Formula, Space group, Method, net magnetic moment μ [μ_B/atom]
MnPd4Cu3, P4/mmm, mBEEF, 0.59